DFT results

| compound | symmetry | functional | remark | formation energy [eV per atom] |
|---|---|---|---|---|
| Na4MgGe2Se6 | C2, No. 5 | hybrid DFT (HSE06) | - | -1.00 |
| Bi2SbGaTe6 | Pm | DFT-PBEsol | doubtful: it includes the strain energy of another functional's geometry | -0.15 |
| SrGa4O7 | C2/c, No. 15 | DFT-PBEsol | - | -2.14 |
| Hf5TaRu6 | Immm, No. 71 | SG4 | doubtful: it includes the strain energy of another functional's geometry | -0.70 |
| Ag5Cu3 | R3m, No. 160 | PET-OMat-S (machine-learned potential) | - | 0.09 |
| Ba5ZnIn2 | Pbam | hybrid DFT (HSE06) | doubtful: it includes the strain energy of another functional's geometry | -0.27 |
| AgGaSeSO8 | Cm, No. 8 | DFT (r2SCAN) | - | -1.19 |
| CoPt3 | Pmmm, No. 47 | DFT (r2SCAN) | - | -0.09 |